According to r2SCAN+rVV10, YSbSe3 [P21/m] (at 600 K) has a v_median of heat carriers along the axis of largest κ of 1.5 km s⁻¹ and a median relaxation time τ of the heat carriers in the direction of maximum thermal conductivity of 8.0 ps.